Au₄Cu [I4/mmm, No. 139] by rev-vdW-DF2 (remark: doubtful: it includes the strain energy of another functional's geometry) → formation energy from the elements -0.03 eV per atom
TiMn₂Ga₃, (100)-cut slab, thickness ≈ 8 Å, indexed as {110} in the underlying tetragonal cell, Al substituted for the outermost Ga by PBEsol → vacuum work function 4.41 eV
Fr3CsH4O4 [P1] by HSE06 → average distance from Cs to its 11 nearest neighbors 3.259 Å
Cs₃Au₂Br [P4/mmm, No. 123], (110) surface, 5.9 Å slab by PBEsol → calculated direct band gap 2.035 eV
C [P6/mmm], sheet, 4 layers by rev-vdW-DF2 → calculated bandgap 0.00 eV; vs experiment: C (graphene): band gap 0.5 eV (monolayer, film, epitaxial layer periodically bonded to SiC substrate, grown at 1360 C; not free-standing graphene, angle-resolved photoemission)
V₂Mn₃Ru₃ [R3m, No. 160], Co_Ru defect (site 2 of 3), substitution level 1/12 by PBEsol (remark: doubtful) → DOS within ~0.4 eV of E_F 0.872 states/eV per atom, spin polarization around the Fermi energy 51.72 %, net spin magnetization integrated over the cell 27.48 μ_B, maximum site-projected spin moment 2.986 μ_B
Cs₂TeCl₄Br₂ [I4/mmm, No. 139], (100) surface, 15.1 Å slab by r2SCAN+D4 → calculated direct band gap 2.725 eV
AgAl3 [P4/nmm], (100) surface, 10.1 Å film by HSE06 → calculated bandgap 0.00 eV
Hf₄GaAsN₂ [P6̄m2, No. 187], Ga_Hf× defect (site 1 of 2), cell size N_atoms = 32 by HSE06 → DOS within ~0.4 eV of E_F 0.270 states/eV per atom
Li₆NCl₃ [P3̄m1, No. 164] by PET-OMat-S (machine-learned potential) → mean atomic volume 14.5 A^3/atom
Sr₂MgPd₄Si₃ [P4̄m2, No. 115], Si_Pd× defect (site 1 of 3), 40-atom supercell, referenced to the pure elements by HSE06 (remark: doubtful: it includes the strain energy of another functional's geometry) → energy of formation 0.92 eV
CsNa₅Bi₂ [P3m1, No. 156] by PBEsol+SOC (remark: doubtful: it includes the strain energy of another functional's geometry) → formation energy from the elements -0.35 eV per atom
Sr3CoC3N3 [P63/m], (0001) surface, 10.7 Å film by N12-SX → valence band maximum below the vacuum level 2.16 eV
Ba2Zn2O2SeTe [P3m1] by LDA → calculated direct band gap 0.841 eV
SrMgAg₅ [I4̄m2, No. 119], Hᵢ× defect, cell size N_atoms = 28 by PBEsol → DOS within ~0.4 eV of E_F 0.354 states/eV per atom
CuBC₄N₄ [P4̄3m, No. 215], Cd_Cu defect, substitution level 1/4 by r2SCAN → net spin magnetization integrated over the cell 1 μ_B, maximum site-projected spin moment 0.026 μ_B